Relaxed structures from a DFT study of these cases:
- the reaction Hf* + F* + HI(g) → HfI* + HF(g) at a top Hf atom (originally bonded to 6 F) on HfF4(100)
- the reaction HfI* + 3 F* → Hf vacancy + HfF3I(g) at a top Hf atom (originally bonded to 6 F) on HfF4(100)
- the reaction Hf* + 4 F* → Hf vacancy + HfF4(g) at a top Hf atom (originally bonded to 6 F) on HfF4(100)
- the reaction Hf* + 4 F* + HI(g) → Hf vacancy + HfF3I(g) + HF(g) at a top Hf atom (originally bonded to 6 F) on HfF4(100)
- the etch reaction HfF4(s) + HI(g) → HfF3I(g) + HF(g) of bulk HfF4 (C2/c)
- the reaction Hf* + F* + SiI4(g) → HfI* + SiFI3(g) at a top Hf atom (originally bonded to 6 F) on HfF4(100)
- the reaction Hf* + 4 F* + SiI4(g) → Hf vacancy + HfF3I(g) + SiFI3(g) at a top Hf atom (originally bonded to 6 F) on HfF4(100)
- a top Hf atom (originally bonded to 6 F) carrying 1 I (the surface has 1 F fewer) on HfF4(100)

They can include metastable forms and reference structures, such as a clean host or a free molecule. Learned potentials proposed many of the starting structures, and made any amorphous part.

A slab (F127Hf32I), relaxed in r2SCAN+rVV10 with the first 54 atoms held:
160
Lattice="12.5099 0 0 -3.1301 12.1119 0 0 0 32.5" pbc="T T F"
F 6.862 3.337 6
F -0.847 4.198 6.009
F -0.958 9.393 6
F 3.844 10.254 6.009
F 12.185 1.041 6.611
F 3.534 3.062 6.595
F 4.365 7.097 6.611
F 8.224 9.118 6.595
F 9.27 5.714 6.898
F 1.45 11.769 6.898
F 7.005 0.626 7.086
F -0.815 6.682 7.086
F 9.272 3.13 7.294
F 1.452 9.186 7.294
Hf 7.364 2.529 7.61
Hf 10.753 4.718 7.566
Hf -0.456 8.585 7.61
Hf 2.933 10.774 7.566
F 1.586 2.205 8.095
F 6.276 8.261 8.095
F 4.196 5.037 8.199
F 8.885 11.093 8.199
F 5.468 2.561 8.308
F 10.158 8.617 8.308
F 11.482 2.902 8.389
F 3.661 8.958 8.389
Hf -0.117 1.059 8.47
Hf 3.429 3.119 8.461
Hf 4.573 7.115 8.47
Hf 8.118 9.175 8.461
F 7.421 4.031 8.985
F -0.319 5.206 9.028
F -0.399 10.087 8.985
F 4.371 11.262 9.028
F 1.973 4.347 9.243
F 6.662 10.404 9.243
F 10.512 0.708 9.254
F 3.602 1.217 9.28
F 8.157 1.512 9.276
F 6.129 6.044 9.302
F 2.691 6.764 9.254
F 8.292 7.274 9.28
F 0.337 7.568 9.277
F -1.691 12.1 9.302
F 9.638 5.04 9.384
F 1.818 11.096 9.384
F 0.243 1.979 10.409
F 4.248 3.604 10.396
Hf 7.881 5.522 10.368
Hf 1.084 5.927 10.354
F 4.932 8.034 10.41
F 8.938 9.661 10.396
Hf 0.06 11.578 10.368
Hf 5.774 11.983 10.354
F 7.153 0.307 11.405
F 6.285 4.602 11.413
F 2.78 5.401 11.415
F -0.666 6.364 11.41
F -1.535 10.656 11.411
F 7.469 11.456 11.415
F 4.663 0.394 11.501
F 2.288 0.923 11.52
F 9.438 1.511 11.52
F 8.66 3.918 11.47
F 0.611 4.204 11.455
F 9.353 6.449 11.503
F 6.978 6.98 11.52
F 1.617 7.567 11.519
F 0.84 9.971 11.466
F 5.301 10.259 11.455
F 0.001 0.391 12.346
Hf 0.915 2.272 12.334
Hf 4.385 4.428 12.311
F 4.692 6.447 12.346
Hf 5.605 8.327 12.334
Hf 9.075 10.484 12.31
F 2.783 3.084 12.367
F 7.473 9.14 12.367
F 5.167 2.573 12.733
F 11.424 2.577 12.708
F 3.605 8.632 12.707
F 9.856 8.628 12.735
Hf 5.963 0.712 13.106
F 7.554 2.067 13.088
Hf 9.432 2.869 13.132
F 10.33 4.756 13.077
Hf 10.651 6.768 13.111
F -0.267 8.122 13.097
Hf 1.612 8.924 13.128
F 2.512 10.812 13.073
F 0.9 3.61 13.94
F 5.7 4.765 13.926
F -0.21 5.776 13.925
F 5.591 9.664 13.94
F -2.117 10.817 13.918
F 4.482 11.832 13.919
F 4.017 0.523 13.988
F 9.741 0.986 14.026
F 1.603 1.218 14.034
F 8.087 4.174 14.038
F 3.179 4.913 13.973
F 8.703 6.574 13.989
F 1.92 7.041 14.025
F 6.292 7.274 14.037
F 0.27 10.236 14.025
F 7.87 10.969 13.973
F 6.085 1.442 15.026
F 10.199 3.206 15.047
F -1.743 7.491 15.037
F 2.376 9.261 15.043
Hf 1.431 5.269 15.074
Hf 7.151 5.691 15.094
Hf 6.12 11.323 15.071
Hf -0.665 11.743 15.085
F 8.31 0.778 16.136
F 2.335 3.685 16.056
F 0.488 6.834 16.14
F 7.027 9.743 16.06
F 6.74 3.932 16.201
F -0.162 4.433 16.161
F 8.908 5.225 16.203
F 5.37 6.017 16.18
F -1.072 9.977 16.188
F 4.529 10.486 16.158
F 1.088 11.28 16.195
F -2.441 12.053 16.163
F 10.582 0.031 16.449
F 2.808 1.169 16.412
F 2.766 6.093 16.447
F 7.507 7.231 16.413
Hf 6.883 2.015 16.968
F 4.869 2.415 17.046
Hf 10.464 4.122 16.979
Hf -0.937 8.069 16.976
Hf 2.643 10.179 16.974
F 11.522 2.288 17.131
F 3.7 8.346 17.136
F 9.56 8.489 17.07
F 8.799 2.901 17.241
F 0.979 8.959 17.241
F 6.201 0.08 17.331
F 10.888 6.134 17.351
Hf 12.017 0.458 17.829
Hf 4.184 6.517 17.847
Hf 2.928 2.68 17.868
Hf 7.61 8.742 17.877
F 4.099 4.508 18.092
F 8.775 10.574 18.151
F 5.946 7.333 18.346
F 1.266 1.26 18.365
F 1.579 3.847 18.539
F 6.271 9.925 18.544
F 6.85 2.211 18.829
F 10.549 4.03 18.846
F -0.96 8.268 18.838
F 2.707 10.128 18.843
F 11.076 0.744 19.422
F 3.673 1.959 19.433
F 8.334 7.999 19.443
I 2.867 6.875 20.148

A slab (F127Hf32I), relaxed in r2SCAN+rVV10 with the first 54 atoms held:
160
Lattice="12.5099 0 0 -3.1301 12.1119 0 0 0 32.5" pbc="T T F"
F 6.862 3.337 6
F -0.847 4.198 6.009
F -0.958 9.393 6
F 3.844 10.254 6.009
F 12.185 1.041 6.611
F 3.534 3.062 6.595
F 4.365 7.097 6.611
F 8.224 9.118 6.595
F 9.27 5.714 6.898
F 1.45 11.769 6.898
F 7.005 0.626 7.086
F -0.815 6.682 7.086
F 9.272 3.13 7.294
F 1.452 9.186 7.294
Hf 7.364 2.529 7.61
Hf 10.753 4.718 7.566
Hf -0.456 8.585 7.61
Hf 2.933 10.774 7.566
F 1.586 2.205 8.095
F 6.276 8.261 8.095
F 4.196 5.037 8.199
F 8.885 11.093 8.199
F 5.468 2.561 8.308
F 10.158 8.617 8.308
F 11.482 2.902 8.389
F 3.661 8.958 8.389
Hf -0.117 1.059 8.47
Hf 3.429 3.119 8.461
Hf 4.573 7.115 8.47
Hf 8.118 9.175 8.461
F 7.421 4.031 8.985
F -0.319 5.206 9.028
F -0.399 10.087 8.985
F 4.371 11.262 9.028
F 1.973 4.347 9.243
F 6.662 10.404 9.243
F 10.512 0.708 9.254
F 3.602 1.217 9.28
F 8.157 1.512 9.276
F 6.129 6.044 9.302
F 2.691 6.764 9.254
F 8.292 7.274 9.28
F 0.337 7.568 9.277
F -1.691 12.1 9.302
F 9.638 5.04 9.384
F 1.818 11.096 9.384
F 0.243 1.979 10.409
F 4.248 3.604 10.396
Hf 7.881 5.522 10.368
Hf 1.084 5.927 10.354
F 4.932 8.034 10.41
F 8.938 9.661 10.396
Hf 0.06 11.578 10.368
Hf 5.774 11.983 10.354
F 7.157 0.31 11.411
F 0.604 4.197 11.442
F 6.293 4.598 11.406
F 2.766 5.393 11.419
F -0.65 6.366 11.43
F -1.545 10.658 11.412
F 7.463 11.458 11.433
F 4.661 0.401 11.495
F 2.285 0.918 11.522
F 9.44 1.516 11.505
F 8.671 3.91 11.456
F 9.371 6.44 11.499
F 6.983 6.988 11.502
F 1.625 7.572 11.525
F 0.822 9.969 11.469
F 5.299 10.264 11.473
Hf 0.919 2.274 12.335
Hf 4.386 4.429 12.307
F 4.683 6.445 12.309
Hf 5.604 8.326 12.33
Hf 9.074 10.48 12.317
F -0.001 0.387 12.362
F 2.789 3.079 12.362
F 7.471 9.143 12.364
F 5.173 2.57 12.725
F 11.428 2.558 12.716
F 3.615 8.635 12.741
F 9.861 8.627 12.742
F 2.496 10.812 13.047
Hf 5.951 0.712 13.106
F 7.561 2.05 13.11
Hf 9.437 2.867 13.114
F 10.365 4.744 13.07
Hf 10.659 6.764 13.128
F -0.268 8.122 13.119
Hf 1.607 8.925 13.133
F 0.901 3.638 13.914
F 5.708 4.765 13.896
F 8.727 6.575 13.94
F -2.125 10.817 13.925
F 4.454 11.8 13.934
F 4.01 0.51 13.991
F 9.722 0.951 13.99
F 1.616 1.225 14.037
F 8.103 4.193 13.972
F 3.19 4.907 13.97
F -0.218 5.807 13.991
F 1.928 7.045 14.045
F 6.298 7.251 13.969
F 5.625 9.641 13.994
F 0.248 10.229 14.041
F 7.863 10.915 14.031
F 6.064 1.429 15.026
F 10.182 3.171 15.039
F 2.34 9.298 15.035
Hf 1.461 5.262 15.101
Hf 7.179 5.688 15.057
F -1.764 7.51 15.095
Hf 6.093 11.341 15.067
Hf -0.675 11.741 15.099
F 2.307 3.621 16.023
F 8.281 0.758 16.142
F 6.76 3.904 16.109
F -0.16 4.424 16.146
F 8.941 5.238 16.142
F 5.434 6.057 16.109
F -2.45 12.085 16.126
F 0.56 6.846 16.204
F 7.583 7.366 16.162
F -1.18 9.931 16.226
F 4.5 10.451 16.187
F 1.035 11.264 16.218
F 6.943 9.863 16.314
F 10.589 0.123 16.375
F 2.815 1.163 16.442
F 2.847 5.974 16.46
Hf 6.861 2.028 16.965
F 4.867 2.482 17.05
Hf 10.458 4.112 16.971
Hf -0.894 8.033 17.016
Hf 2.613 10.172 16.989
F 3.339 8.233 17.113
F 11.534 2.312 17.161
F 8.784 2.896 17.215
F 6.158 0.093 17.311
F -1.573 6.09 17.346
F 0.903 9.036 17.3
F 9.562 8.256 17.441
F 5.61 8.252 17.747
Hf 12.018 0.461 17.793
Hf 4.332 6.567 17.822
Hf 7.622 8.671 17.84
Hf 2.92 2.721 17.875
F 8.783 10.554 17.959
F 4.019 4.547 18.149
F 1.242 1.248 18.374
F 1.514 3.839 18.515
F 6.853 2.18 18.83
F 10.491 4.028 18.841
F -0.849 8.121 18.891
F 2.813 10.126 18.85
I 7.078 5.956 19.075
F 11.003 0.607 19.361
F 3.636 1.937 19.425
F 3.581 6.894 19.502
F 7.291 9.265 19.587

A slab (F127Hf32I), relaxed in r2SCAN+rVV10 with the first 54 atoms held:
160
Lattice="12.5099 0 0 -3.1301 12.1119 0 0 0 32.5" pbc="T T F"
F 6.862 3.337 6
F -0.847 4.198 6.009
F -0.958 9.393 6
F 3.844 10.254 6.009
F 12.185 1.041 6.611
F 3.534 3.062 6.595
F 4.365 7.097 6.611
F 8.224 9.118 6.595
F 9.27 5.714 6.898
F 1.45 11.769 6.898
F 7.005 0.626 7.086
F -0.815 6.682 7.086
F 9.272 3.13 7.294
F 1.452 9.186 7.294
Hf 7.364 2.529 7.61
Hf 10.753 4.718 7.566
Hf -0.456 8.585 7.61
Hf 2.933 10.774 7.566
F 1.586 2.205 8.095
F 6.276 8.261 8.095
F 4.196 5.037 8.199
F 8.885 11.093 8.199
F 5.468 2.561 8.308
F 10.158 8.617 8.308
F 11.482 2.902 8.389
F 3.661 8.958 8.389
Hf -0.117 1.059 8.47
Hf 3.429 3.119 8.461
Hf 4.573 7.115 8.47
Hf 8.118 9.175 8.461
F 7.421 4.031 8.985
F -0.319 5.206 9.028
F -0.399 10.087 8.985
F 4.371 11.262 9.028
F 1.973 4.347 9.243
F 6.662 10.404 9.243
F 10.512 0.708 9.254
F 3.602 1.217 9.28
F 8.157 1.512 9.276
F 6.129 6.044 9.302
F 2.691 6.764 9.254
F 8.292 7.274 9.28
F 0.337 7.568 9.277
F -1.691 12.1 9.302
F 9.638 5.04 9.384
F 1.818 11.096 9.384
F 0.243 1.979 10.409
F 4.248 3.604 10.396
Hf 7.881 5.522 10.368
Hf 1.084 5.927 10.354
F 4.932 8.034 10.41
F 8.938 9.661 10.396
Hf 0.06 11.578 10.368
Hf 5.774 11.983 10.354
F 7.151 0.306 11.404
F 0.613 4.202 11.446
F 6.287 4.605 11.406
F 2.784 5.405 11.412
F -0.662 6.365 11.42
F 0.842 9.966 11.448
F -1.538 10.648 11.417
F 7.465 11.458 11.429
F 4.656 0.398 11.502
F 2.281 0.909 11.534
F 9.439 1.519 11.504
F 8.663 3.919 11.469
F 9.352 6.439 11.522
F 6.977 6.986 11.503
F 1.621 7.569 11.514
F 5.301 10.262 11.466
Hf 0.915 2.272 12.341
Hf 4.384 4.429 12.302
Hf 5.608 8.327 12.332
Hf 9.077 10.479 12.315
F -0.003 0.386 12.359
F 2.785 3.076 12.352
F 4.695 6.451 12.361
F 7.473 9.144 12.354
F 5.169 2.575 12.715
F 11.423 2.57 12.701
F 3.612 8.644 12.717
F 9.851 8.621 12.759
Hf 5.95 0.719 13.104
F 7.558 2.059 13.08
Hf 9.434 2.868 13.119
F 10.347 4.747 13.087
Hf 10.665 6.76 13.13
F -0.268 8.131 13.106
Hf 1.609 8.925 13.119
F 2.505 10.818 13.064
F 0.901 3.623 13.917
F 5.716 4.75 13.901
F -2.137 10.818 13.937
F 4.467 11.822 13.912
F 4.013 0.543 14.008
F 9.738 0.965 13.984
F 8.089 4.162 14.032
F 3.199 4.889 13.965
F -0.197 5.798 13.953
F 8.736 6.561 14.021
F 1.937 7.037 14.012
F 6.366 7.28 13.998
F 5.611 9.651 13.968
F 0.253 10.274 13.968
F 7.862 10.926 14.009
F 1.583 1.21 14.065
F 6.087 1.467 15.013
F 10.195 3.174 15.042
F 2.307 9.269 15.033
Hf 6.096 11.35 15.047
Hf 1.478 5.266 15.098
Hf 7.142 5.667 15.08
F -1.715 7.49 15.071
Hf -0.664 11.731 15.095
F 2.289 3.614 16.022
F 5.363 6.151 16.031
F 8.3 0.786 16.12
F -0.176 4.458 16.139
F -1.045 9.91 16.144
F 6.705 3.95 16.203
F 8.911 5.212 16.189
F 0.56 6.84 16.184
F 6.949 9.83 16.223
F 4.525 10.481 16.155
F 1.069 11.249 16.199
F -2.447 11.939 16.238
F 10.595 0.095 16.377
F 2.837 6.007 16.426
F 7.553 7.198 16.448
F 2.772 1.138 16.452
Hf 6.859 2.021 16.978
Hf 10.463 4.124 16.963
Hf -0.869 8.046 16.985
Hf 2.651 10.142 16.981
F 11.568 2.305 17.113
F 4.86 2.403 17.081
F 3.562 8.289 17.057
F 9.583 8.502 17.082
F 8.793 2.903 17.223
F 6.19 0.074 17.28
F 0.965 8.98 17.345
F 10.888 6.139 17.353
Hf 11.981 0.49 17.819
Hf 7.699 8.688 17.797
Hf 2.882 2.689 17.88
Hf 4.349 6.505 17.876
F 3.904 4.479 18.066
F 5.765 8.305 18.101
F 8.462 10.582 18.222
F 1.225 1.152 18.427
F 1.398 3.721 18.49
F 6.028 5.869 18.535
F 6.894 2.116 18.842
F 10.551 4.017 18.826
F -1.03 8.273 18.841
F 2.85 10.156 18.842
F 10.962 0.767 19.368
F 3.591 1.941 19.451
F 8.152 8.098 19.509
I 2.908 6.943 20.12

A slab (F127Hf32I), relaxed in r2SCAN+rVV10 with the first 54 atoms held:
160
Lattice="12.5099 0 0 -3.1301 12.1119 0 0 0 32.5" pbc="T T F"
F 6.862 3.337 6
F -0.847 4.198 6.009
F -0.958 9.393 6
F 3.844 10.254 6.009
F 12.185 1.041 6.611
F 3.534 3.062 6.595
F 4.365 7.097 6.611
F 8.224 9.118 6.595
F 9.27 5.714 6.898
F 1.45 11.769 6.898
F 7.005 0.626 7.086
F -0.815 6.682 7.086
F 9.272 3.13 7.294
F 1.452 9.186 7.294
Hf 7.364 2.529 7.61
Hf 10.753 4.718 7.566
Hf -0.456 8.585 7.61
Hf 2.933 10.774 7.566
F 1.586 2.205 8.095
F 6.276 8.261 8.095
F 4.196 5.037 8.199
F 8.885 11.093 8.199
F 5.468 2.561 8.308
F 10.158 8.617 8.308
F 11.482 2.902 8.389
F 3.661 8.958 8.389
Hf -0.117 1.059 8.47
Hf 3.429 3.119 8.461
Hf 4.573 7.115 8.47
Hf 8.118 9.175 8.461
F 7.421 4.031 8.985
F -0.319 5.206 9.028
F -0.399 10.087 8.985
F 4.371 11.262 9.028
F 1.973 4.347 9.243
F 6.662 10.404 9.243
F 10.512 0.708 9.254
F 3.602 1.217 9.28
F 8.157 1.512 9.276
F 6.129 6.044 9.302
F 2.691 6.764 9.254
F 8.292 7.274 9.28
F 0.337 7.568 9.277
F -1.691 12.1 9.302
F 9.638 5.04 9.384
F 1.818 11.096 9.384
F 0.243 1.979 10.409
F 4.248 3.604 10.396
Hf 7.881 5.522 10.368
Hf 1.084 5.927 10.354
F 4.932 8.034 10.41
F 8.938 9.661 10.396
Hf 0.06 11.578 10.368
Hf 5.774 11.983 10.354
F 7.161 0.304 11.425
F 6.281 4.603 11.409
F 2.768 5.397 11.439
F -0.66 6.366 11.417
F 0.849 9.956 11.437
F 5.305 10.261 11.446
F -1.53 10.658 11.425
F 7.476 11.46 11.404
F 4.666 0.39 11.501
F 2.288 0.922 11.523
F 9.437 1.51 11.525
F 8.662 3.913 11.457
F 0.602 4.2 11.459
F 9.351 6.446 11.512
F 6.975 6.982 11.51
F 1.626 7.565 11.505
F 0.007 0.392 12.349
Hf 0.911 2.276 12.339
Hf 4.384 4.428 12.32
Hf 5.608 8.327 12.327
Hf 9.073 10.484 12.306
F 2.778 3.082 12.359
F 4.682 6.448 12.357
F 7.478 9.142 12.365
F 5.162 2.57 12.723
F 11.423 2.567 12.741
F 3.607 8.63 12.693
F 9.874 8.635 12.736
Hf 5.961 0.717 13.112
F 7.547 2.075 13.095
Hf 9.418 2.883 13.13
F 10.347 4.753 13.069
Hf 10.65 6.766 13.125
F -0.249 8.103 13.113
Hf 1.62 8.913 13.104
F 2.518 10.808 13.057
F 5.699 4.769 13.908
F 5.567 9.693 13.911
F 0.24 10.26 13.916
F -2.159 10.827 13.95
F 7.851 10.99 13.946
F 4.04 0.528 13.983
F 9.712 0.988 14.032
F 1.627 1.21 14.038
F 0.909 3.607 13.961
F 8.082 4.22 13.998
F 3.184 4.826 14.042
F -0.207 5.776 13.952
F 8.722 6.598 14.008
F 1.943 7 14.008
F 6.319 7.303 14.009
F 4.435 11.85 13.992
F 6.072 1.516 15.038
F 2.321 9.236 15.011
Hf -0.636 11.707 15.042
F 10.134 3.219 15.057
Hf 1.435 5.276 15.101
Hf 7.131 5.721 15.112
F -1.721 7.483 15.052
Hf 6.115 11.314 15.068
F 7.049 9.718 15.978
F 5.325 6.087 16.066
F -1.079 9.951 16.131
F 1.09 11.197 16.129
F 0.823 0.017 16.242
F 8.363 0.784 16.181
F 2.093 3.598 16.231
F 6.759 3.921 16.155
F -0.223 4.456 16.163
F 8.892 5.237 16.205
F 0.52 6.834 16.184
F 4.557 10.459 16.183
F 2.984 1.137 16.365
F 7.504 7.222 16.444
F 7.507 12.097 16.421
F 2.819 5.968 16.465
Hf 6.926 2.018 16.958
Hf 10.429 4.149 16.98
Hf -0.947 8.074 16.993
Hf 2.656 10.12 16.976
F 11.388 2.271 17.069
F 4.891 2.602 17.113
F 3.572 8.293 17.105
F 9.544 8.487 17.057
F 6.158 0.099 17.207
F 8.773 2.933 17.322
F 0.942 8.976 17.289
F 10.872 6.152 17.377
Hf 12.023 0.494 17.791
Hf 3.025 2.566 17.805
Hf 4.292 6.435 17.923
Hf 7.608 8.843 17.854
F 5.804 7.832 18.149
F 8.985 10.634 18.106
F 1.161 1.698 18.212
F 3.278 4.43 18.377
F 5.673 5.266 18.508
F 6.528 10.313 18.458
F 6.817 2.072 18.822
F 10.667 4.024 18.837
F -1.018 8.301 18.85
F 2.716 10.229 18.838
F 3.532 1.679 19.376
F 8.247 8.081 19.446
F 11.335 0.786 19.501
I 2.989 7.09 20.211
